Simulation summary

Compound; Symmetry; Case; Theory; Density of states within about 0.4 eV of the Fermi level [states/eV per atom]; Spin polarisation near the Fermi level [%]; Net spin moment of the cell [μB]; Largest spin moment on one atom [μB]
intermetallic Sc2AgZn; P4/mmm, tetragonal; titanium incorporated on the scandium sublattice (Ti_Sc), 1 of 16 replaced; HSEsol; 0.516; 1.72; 2.419; 1.515